First-principles data

According to r²SCAN, a Ga atom (bonded to 5 O; to 4 O without the defect; 3.80 Å from the defect) at an O vacancy (charge +2; the missing O was bonded to 3 Ga; nearest metals Ga at 2.1 Å, Ga at 2.3 Å, Ga at 2.7 Å, Ga at 2.7 Å and Ga at 3.8 Å) in amorphous oxide of In and Ga in the atomic ratio 1:5 (remark: not checked against measurements; a learned potential made the glass; without the cell's charged background, about 0.2 eV higher per unit of positive charge; with the core hole its sign may differ) has an initial-state Ga 1s binding-energy shift (relative to its element's mean in the defect-free film) of 0.14 eV and an initial-state Ga 1s binding-energy shift (relative to the same atom without the defect) of -0.25 eV.

According to HSE06 on r2SCAN geometries, a Zn atom (bonded to 4 O; 3.80 Å from the defect) at interstitial H (charge +1; as a hydroxyl; nearest metals Zn at 2.3 Å, Zn at 2.4 Å, Zn at 2.5 Å, Zn at 2.8 Å and In at 3.3 Å) in amorphous In-Zn oxide (In:Zn = 1:3) (remark: such values missed their lab check; a learned potential made the glass; includes a lasting rearrangement of the glass; the sign means little, as η is near 1) has a quadrupole coupling C_Q of ⁶⁷Zn of 25.1 MHz.

According to optB88-vdW//rev-vdW-DF2, the reaction Pt(CH3)2(cod)(g) + 2 HCHO(g) → Pt(s) + 5 C2H2(g) + 2 CO(g) + 6 H2(g) (cod: 1,5-cyclooctadiene) (remark: this method missed its lab check, putting depositions too far uphill) has an electronic reaction energy of 13.02 eV, a reaction free energy with each gas at 1 bar (200 °C) of 4.47 eV, a reaction free energy with each gas at 1 bar (300 °C) of 3.02 eV and a reaction free energy with each gas at 1 bar (400 °C) of 1.55 eV.

According to r2SCAN-D4//ωB97X-D3(BJ), the gas-phase reaction of RuCl4 with HI giving the oxidative-addition product RuHCl4I (remark: the same calculation in ωB97M-V missed its lab check on activation energies; a ground state's spin is unsure; spin-contaminated; a far lower saddle may exist) has an activation enthalpy at 298 K (from separated reactants, triplet path) of 73.8 kJ/mol.

According to DD-PBE0 on HSE06 geometries, Ga on In's site next to interstitial O in bixbyite In2O3 (space group Ia-3) (charge +1, spin 1/2, on the In site with 6 O at a mean 2.19 Å, about C1 symmetry, nucleus: Ga with 6 O at 1.90 to 2.21 Å, part of the defect, 2.01 Å from the atom with the most spin) has a quadrupole coupling eQVzz/h of ⁶⁹Ga of 26.1 MHz and a net spin on the atom (in its Voronoi cell) of -0.005 electrons.

According to r²SCAN, interstitial carbon near the interface between amorphous Al2O3 and the underlying amorphous InGaZn4O7 (1.8 Å deep in a-InGaZn4O7 from interface 1, 3 O bonded in charge state +4, 1 O + 2 Zn bonded in charge state 0) (remark: one site in one model; a metastable level in HSE06; the glass itself may hold the carrier; not converged with the cell's size; its depth differs with its charge; the same calculation in HSE06 missed its lab check) has a transition level above valence band of amorphous InGaZn4O7 (+3/+2) of 0.66 eV.

According to r²SCAN, a Zn atom (bonded to 4 O at 1.94 to 2.02 Å) (the lower in coupling of 2 such) in amorphous Ga-Zn oxide (Ga:Zn = 1:1) (defect-free, quenched sample 5) (remark: such values missed their lab check; a learned potential made the glass) has a quadrupole coupling C_Q of ⁶⁷Zn of 16.3 MHz and a field-gradient asymmetry η of 0.63.

At the HSE06 on r2SCAN geometries level, an In atom (bonded to 6 O; 3.89 Å from the defect) at an O vacancy with one H 2.8 Å away (charge -1; as H on metal; the missing O was bonded to 3 In and 1 Ga; the metals nearest to the vacant site are Ga at 1.4 Å, In at 2.0 Å, In at 2.5 Å, In at 3.6 Å and Ga at 3.9 Å) in amorphous In-Ga-Zn-O (In:Ga:Zn = 3:1:1) (remark: such values missed their lab check, which had only other elements; a learned potential made the glass; metals trap two of the electrons, and in HSE06 such forms are almost never as stable as charge +1) shows a quadrupole coupling C_Q of ¹¹⁵In of 172 MHz.

At the DD-r2SCAN level, gallium on the arsenic site paired with a sulfur atom occupying an arsenic lattice site in zinc-blende GaAs (space group F-43m, No. 216) (most stable geometry for each charge state) shows a lowest principal value of the elastic dipole (positive if it expands the crystal) (charge -1, Fermi level at the valence band top) of 0.4 eV, a middle principal value of the elastic dipole (positive if it expands the crystal) (charge -1, Fermi level at the valence band top) of 1.0 eV and a highest principal value of the elastic dipole (positive if it expands the crystal) (charge -1, Fermi level at the valence band top) of 1.6 eV.

According to r2SCAN on r2SCAN+rVV10 geometries, an F atom (in F4S, which has no bond to the surface; bonded to S; one of 2 alike) of reacted SF6 (split into F4S (with no bond to the surface) and 2 × F (on Si)) on NH2/H-terminated Si(100)-(2×1) (one of each per dimer, all NH2 on the same side of the dimer row) (adsorption density 0.85 nm⁻²) (remark: other products may be lower; less sure, as electrons probably drifted into a level that the hole pulls down) has a Bader charge of F (with the core hole, counting its charge) of 0.05 e and an adsorbate's gain of Bader electrons with the core hole (which overstates the charge transfer) of 0.29.

At the r2SCAN on PBEsol geometries level, amorphous Ta30Si45C25 (melt-quenched) (remark: some light atoms bonded to each other; not fully relaxed; a learned potential made the glass) shows a density of states at the Fermi level of 0.33 states/(eV atom).

According to optB88-vdW on rev-vdW-DF2 geometries, an ordered monolayer of the phosphonic acid C18H39O3P (R-PO(OH)2 → RPO3H* + ½ H2, R = octadecyl) on clean aluminum (111) surface (molecular coverage 4.15 nm⁻², 2 per periodic cell) (remark: this kind of calculation missed its lab check; such changes were mostly too negative; noisy by about 0.05 eV; a thicker slab binds a little more weakly) has a change in work function on coating of -1.71 eV.

According to binary-encounter-Bethe (BEB) theory on Hartree-Fock orbitals with an ωB97M-V threshold, gaseous MnMe(CO)3 (name: tricarbonyl(methyl)manganese) (remark: not checked against measurements; a ground state's spin is unsure) has a total electron-impact ionization cross section at 10 eV of 0.181 Å².

At the r2SCAN on r2SCAN+rVV10 geometries level, reacted Sn(NMe2)4 (turned into C8H25N4Sn (with H from the slab, on Hf and N)) on aminated monoclinic HfO2(001) with 3.8 × 10¹⁴ cm⁻² bridging NH2 and 3.8 × 10¹⁴ cm⁻² bridging OH (adsorption density 0.95 nm⁻²) (remark: the surface is metastable, as it has a lower form; other products may be lower) shows a shift of the vacuum level by the adsorbate (relative to the adsorbate-free surface) of -0.05 eV.

At the r2SCAN+rVV10 level, the P21/c monoclinic phase of Hf0.5Zr0.5O2 with Ca dopants on 3.12% of cation sites and Ta co-dopants on 6.25% (unstressed, disorder represented by a single Zr15Hf14Ta2CaO64 quasirandom cell) shows a mean Bader charge of Ta of 3.04 e, a mean Bader charge of Hf of 2.72 e, a mean Bader charge of Zr of 2.68 e, a mean Bader charge of Ca of 1.57 e and a mean Bader charge of O of -1.34 e.

At the HISS level, a rhenium atom occupying a gallium lattice site in β-Ga2O3 (space group C2/m, No. 12) (at the Ga site with 6 O neighbors (average distance 2.00 Å), spin moment 2 μB in the +2 charge state and 3 μB in the +1 charge state) (remark: this method missed its lab check) shows a transition level above valence band (+2/+1) of 2.18 eV and a transition level below conduction band (+2/+1) of 3.21 eV.

According to r2SCAN with a full core hole, an O atom (neighbours Ga at 1.95 Å (which has 4 O), Zn at 2.05 Å (4 O), Ga at 2.14 Å (3 O), Ga at 2.19 Å (5 O); 2.92 Å from the defect) at an O vacancy (charge 0; the missing O was bonded to 2 Ga and 1 Zn; nearest metals Ga at 1.5 Å, Ga at 1.8 Å, Ga at 3.2 Å, Zn at 3.3 Å and Zn at 3.4 Å) in amorphous In-Ga-Zn-O (In:Ga:Zn = 1:1:2) (spectral broadening 1 eV, measured ZnO peak used as the energy calibration standard) (remark: such values missed their lab check; a learned potential made the glass; includes a lasting rearrangement of the glass) has an onset of the O K-edge absorption (where the cross-section reaches 0.25 Mb) of 532.37 eV, a centroid of the O K-edge absorption (over 528 to 548 eV) of 538.20 eV, a peak energy of the O K-edge absorption (1st of 4 peaks) of 534.2 eV, a peak energy of the O K-edge absorption (2nd of 4 peaks) of 539.1 eV, a peak energy of the O K-edge absorption (3rd of 4 peaks) of 542.4 eV and a peak energy of the O K-edge absorption (4th of 4 peaks) of 544.7 eV.

At the RPBE level, bcc W Σ3 (111)[1-10] symmetric tilt grain boundary containing Cu solute (1 solute atom per 0.70 nm²) (remark: only its sign in r2SCAN was checked against measurements) shows a Rice-Wang change in the work of separation per solute atom (negative if embrittling) (solute at its most stable site on either fracture surface) of -0.72 eV.

At the r²SCAN level, Re migration by the vacancy mechanism in V2N (space group P-31m) (on V's site, paired with a vacancy of V, rich limits set by the pure elements or spontaneous vacancies, ignoring other compounds) (remark: this method missed its lab check; diffusion in real samples may be far faster) shows an activation energy of diffusion with equilibrium vacancies (V-rich) of 5.73 eV and an activation energy of diffusion with equilibrium vacancies (N-rich) of 4.09 eV.

At the r²SCAN level, ZrC (space group Fm-3m, No. 225) (shear plane (111), shear direction [11-2], remaining stresses zero) (remark: past the first instability in r2SCAN) shows a true shear stress (at 38.5% shear strain) of 49.0 GPa, a true shear stress (at 42% shear strain) of 49.8 GPa, a true shear stress (at 45.5% shear strain) of 49.9 GPa, a true shear stress (at 49% shear strain) of 49.0 GPa and a true shear stress (at 52.5% shear strain) of 47.1 GPa.

At the r2SCAN on HSE06 geometries level, boron on the nitrogen site in BN (space group F-43m, No. 216) (charge +1, spin 1/2, about Cs symmetry, nucleus: N with 4 B at 1.54 to 1.59 Å, 2.39 Å from the atom with the most spin) (remark: the ground state is unsure; in a test radical the isotropic part was over 25% off the all-electron value) shows an isotropic ¹⁴N hyperfine coupling a of 9.98 MHz and an axial ¹⁴N hyperfine coupling b (A∥ = a + 2b) of 3.20 MHz.

According to RPBE//rev-vdW-DF2, the reaction Sc(Me-amd)Cp2* → ScCp2* + Me-amd* on Al/Sc-terminated Al3Sc(111) precovered with 6.9 CH3 per nm² (2.03 nm² cell, Me-amd: N,N'-dimethylacetamidinate) (remark: the layer rearranges into a higher form than its reference, and a lower one may exist; DFT didn't follow the whole path) has an energy of the transition state relative to the gas-phase reactant of 4.71 eV.

At the rev-vdW-DF2 on r2SCAN+rVV10 geometries level, the reaction As-Se + HF → As-F + H-Se of one molecule with one As-Se bond in amorphous As2Se3 (lowest found in a search over such bonds) (remark: barely checked against measurements; a learned potential made the glass; probably about 0.2 eV too low, to judge by coupled cluster on molecules) shows a transition-state energy (relative to the free gas and the empty glass) of 0.45 eV.

At the r2SCAN-D4//ωB97X-D3(BJ) level, the gas-phase dissociative ionization e⁻ + TaCl4(Me-amd) → TaCl3(Me-amd) + Cl⁺ + 2 e⁻ (Me-amd: N,N'-dimethylacetamidinato) (remark: not checked against measurements) shows a thermochemical threshold energy at 0 K of 17.09 eV.